Calculations on 4H-SiC(11-20) with 3.7 Cl per nm² adsorbed onto the initially bare surface (A = 1.07 nm² per surface cell) with HSE06//r2SCAN+rVV10 (remark: r2SCAN+rVV10 missed its lab check on level shifts) yield an energy of the highest occupied electronic state in the slab's upper half, with the vacuum level at zero of -6.56 eV and a vacuum-referenced CBM projected on the upper half of the slab of -4.99 eV.

Calculations on F/H-terminated GaN(10-10) (F on every top Ga, H on every top N) in which 6.1 N nm⁻² have each been exchanged for 3 F (A = 0.99 nm² per surface cell) with r2SCAN+rVV10 yield an energy of the highest occupied electronic state in the slab's upper half, with the vacuum level at zero of -8.77 eV and a vacuum-referenced CBM projected on the upper half of the slab of -5.54 eV.

Calculations on initially clean monoclinic ZrO2(-111) with 6.8 O per nm² each replaced by 2 Br (A = 1.33 nm² per surface cell) with HSE06//r2SCAN+rVV10 (remark: a rebuilt layer, which a real surface needn't reach) yield an energy of the highest occupied electronic state in the slab's upper half, with the vacuum level at zero of -7.77 eV and a vacuum-referenced CBM projected on the upper half of the slab of -4.37 eV.

With r2SCAN+rVV10, we obtain for the clean p(2×2)-reconstructed Ge(100) surface with asymmetric (buckled) dimers after uptake of 0.8 HCl/nm² (A = 1.28 nm² per surface cell) (remark: this method missed its lab check on level shifts) an energy of the highest occupied electronic state in the slab's upper half, with the vacuum level at zero of -5.24 eV and a vacuum-referenced CBM projected on the upper half of the slab of -4.77 eV.

Calculations on β-Si3N4(10-10) bearing 4.5 NH2 and 4.5 NH per nm², following the adsorption of 6.0 HF per nm² (A = 1.32 nm² per surface cell) with r2SCAN+rVV10 yield an energy of the highest occupied electronic state in the slab's upper half, with the vacuum level at zero of -4.46 eV and a vacuum-referenced CBM projected on the upper half of the slab of -0.46 eV.

Calculations on the initially clean α-Al2O3(1-102) surface with 4.1 O atoms per nm² each replaced by 2 Br (A = 1.22 nm² per surface cell) with HSE06//r2SCAN+rVV10 (remark: a rebuilt layer, which a real surface needn't reach) yield an energy of the highest occupied electronic state in the slab's upper half, with the vacuum level at zero of -7.89 eV and a vacuum-referenced CBM projected on the upper half of the slab of -2.57 eV.

Calculations on tetragonal SrTiO3(001) with a TiO2 top layer, initially bare, after 2.5 HCl per nm² are adsorbed (A = 1.21 nm² per surface cell) with HSE06//r2SCAN+rVV10 yield an energy of the highest occupied electronic state in the slab's upper half, with the vacuum level at zero of -8.33 eV and a vacuum-referenced CBM projected on the upper half of the slab of -4.74 eV.

Calculations on the clean (0001) face of hexagonal-phase La2O3 (A = 1.20 nm² per surface cell) with r2SCAN+rVV10 yield an energy of the highest occupied electronic state in the slab's upper half, with the vacuum level at zero of -5.77 eV and a vacuum-referenced CBM projected on the upper half of the slab of -1.35 eV.